{"formula": "fourth transition state in the aqueous cleavage of the Ti-O bond of Ti(OH)3-OTi(OH)3 (a cluster model of TiO2) by HO2⁻ (keeping its O-O bond)", "case": "3 further explicit waters, etchant at 1 mol/L, a path on which the metal first binds the new group; at this point: H transfer", "xc": "B3LYP-D4/C-PCM", "Ti-O distance (bond to the leaving group) [Å]": 1.939, "magnitude of the imaginary frequency [cm-1]": 532}
{"formula": "V_O–2H complex in amorphous InGaZnO4 (quench rate 3 K/ps)", "case": "mean over sites", "xc": "DD-PBE0", "remark": "a learned potential made the glass; not checked against measurements; in r2SCAN it would probably ionise first at some sites", "lowest single-hop barrier (charge 0, H moves among the metals) [eV]": 0.78, "lowest single-hop barrier (charge 0, from two H on metals to one H on metal and a hydroxyl) [eV]": 1.38, "lowest single-hop barrier (charge 0, from two H on metals to H2) [eV]": 1.30}
{"formula": "FeCl2(10-14)", "case": "top Fe atom (originally bonded to 5 Cl) carrying 1 PMe3, 1.50 nm² cell", "xc": "r²SCAN+rVV10", "Bader charge of the Fe atom [e]": 1.23, "total Bader charge of the ligands [e]": 0.19, "outward displacement of the Fe atom [Å]": 0.42, "length of the Fe atom's shortest bond to the surface [Å]": 2.35, "number of the Fe atom's remaining bonds to the surface": 5}
{"formula": "otherwise H-covered Si(110)", "case": "reaction SnCl2(g) → SnCl2* (addition to dangling bonds; the Sn atom bridges the two sites) at two bonded surface atoms (bare Si and bare Si), 1.25 nm² cell", "xc": "r²SCAN+rVV10", "remark": "not checked against measurements; one of the step's bonds has already formed", "adsorption energy before reaction (negative if bound) [eV]": -1.08}
{"formula": "wurtzite-structure GaN with 33.3% of its cation sites occupied by Sc", "case": "(0001) film at -3% biaxial strain, one quasi-random Ga32Sc16N48 cell, single domain", "xc": "LDA", "remark": "not checked against measurements", "piezoelectric constant e33 [C/m²]": 0.84, "piezoelectric constant e31 [C/m²]": -0.67, "piezoelectric constant e15 [C/m²]": -0.47, "piezoelectric constant e31,f of a clamped film [C/m²]": -1.05}
{"formula": "wurtzite-phase AlN in which 2.08% of the anions are replaced by carbon and 2.08% by oxygen", "case": "stress-free, Al48CN46O cell", "xc": "r²SCAN+rVV10", "effective coordination number of Al": 4.0, "mean bond length of Al [Å]": 1.890, "effective coordination number of N": 4.0, "mean bond length of N [Å]": 1.889, "effective coordination number of C": 4.7, "mean bond length of C [Å]": 1.960}
{"formula": "gaseous HfCl3(Me-amd)", "case": "name: trichloro(N,N'-dimethylacetamidinato)hafnium", "xc": "PBE0-D3(BJ)//ωB97X-D3(BJ)", "remark": "not checked against measurements", "vertical ionization energy [eV]": 8.51, "adiabatic ionization energy [eV]": 8.13, "vertical electron affinity [eV]": 0.19, "adiabatic electron affinity [eV]": 0.59, "anion vertical detachment energy [eV]": 1.72}
{"formula": "monoclinic ZrO2", "case": "Si at the Zr position (SiZr), net spin 0 μB at charge 0 and 1 μB at charge -1, in a metastable form at charge 0", "xc": "HISS", "remark": "such values missed their lab check", "vertical photoionization energy (electron release from charge -1) [eV]": 3.20}
{"formula": "gas-phase dissociative electron attachment e⁻ + C6H5I → Ph⁻ + I", "case": "parent molecule: iodobenzene", "xc": "r²SCAN-D4//ωB97X-D3(BJ)", "remark": "not checked against measurements", "thermochemical threshold energy at 0 K [eV]": 1.86}
{"formula": "Mo(110) (clean surface)", "case": "MoCl5 adsorbed on a full inhibitor layer of 1-octanethiol (bound by OctSH → C8H17S* + ½ H2; 5.9 per nm²), 1.54 nm² cell", "xc": "transition-state theory on r²SCAN+rVV10", "remark": "not checked against measurements; the adsorbed precursor is ionized, so this holds only at about one per cell; with estimated vibrations", "Arrhenius activation energy of molecular desorption (400 °C) [eV]": 1.13, "log10 of the prefactor of molecular desorption in s⁻¹ (400 °C)": 16.8, "log10 of the rate constant of molecular desorption in s⁻¹ (250 °C)": 5.9, "log10 of the rate constant of molecular desorption in s⁻¹ (400 °C)": 8.4, "log10 of the rate constant of molecular desorption in s⁻¹ (550 °C)": 9.9}
{"formula": "bixbyite In2O3", "sg": "Ia-3", "case": "In vacancy (VIn), charge -2, spin 1/2, on the In site with 6 O at a mean 2.19 Å, about C1 symmetry, nucleus: In with 6 O at 2.11 to 2.24 Å, 2.23 Å from the atom with the most spin", "xc": "PBEsol on HSE06 geometries", "remark": "this charge is never the stable one", "quadrupole coupling eQVzz/h of ¹¹⁵In [MHz]": 126, "net spin on the atom (in its Voronoi cell) [electrons]": -0.004}
{"formula": "wz-AlN:Zn,Ta with 16.7% Zn and 8.33% Ta as percentages of all cation sites", "case": "stress-free, one quasi-random Al36Zn8Ta4N48 cell, single domain", "xc": "LDA", "remark": "the same calculation in r2SCAN+rVV10 missed its lab check", "piezoelectric constant d33 [pm/V]": 7.8, "piezoelectric constant d31 [pm/V]": -3.1, "piezoelectric constant d15 [pm/V]": -3.3, "piezoelectric constant d33,f of a clamped film (along c) [pm/V]": 5.45}
{"formula": "the reaction cyclo[C(C(CH2)2)CCHC(CH3)CHCH]* → cyclo[C(C(CH)(CH2))CCHC(CH3)CHCH]* + H* on Ru(10-15)", "xc": "harmonic transition-state theory on RPBE//rev-vdW-DF2", "log10 of the forward rate constant in s⁻¹ (200 °C)": 9.4, "log10 of the forward rate constant in s⁻¹ (300 °C)": 10.1, "log10 of the forward rate constant in s⁻¹ (400 °C)": 10.6, "log10 of the backward rate constant in s⁻¹ (300 °C, per site at unit coverages)": 5.6}
{"formula": "CHC + O → C2 + OH reaction with all species adsorbed on Cu(111)", "xc": "rev-vdW-DF2", "C-H distance in the transition state (breaking bond) [Å]": 1.40, "H-O distance in the transition state (forming bond) [Å]": 1.24, "magnitude of the transition state's imaginary frequency (rigid slab) [cm-1]": 1404, "net Bader charge on the adsorbate in the transition state [e]": -1.47, "zero-point correction to the forward barrier [eV]": -0.13}
{"formula": "P21/c ZrO2 co-doped with 6.25% Gd and 3.12% Ge on the cation sublattice, charge-compensated by vacancies on 1.56% of O sites", "case": "stress-free, one quasi-random Zr29Gd2GeO63 cell", "xc": "HSE06", "remark": "not checked against measurements", "shortest edge of the pseudocubic cell [Å]": 5.183, "middle edge of the pseudocubic cell [Å]": 5.210, "longest edge of the pseudocubic cell [Å]": 5.345}
{"formula": "V_O with added H near the a-Al2O3/a-InGaZnO4 interface", "case": "1.4 Å into the amorphous Al2O3 from interface 2", "xc": "HSE06", "remark": "one site in one model; not checked against measurements", "binding energy (positive if bound) relative to a free H atom (charge +1 before and after) [eV]": 4.01}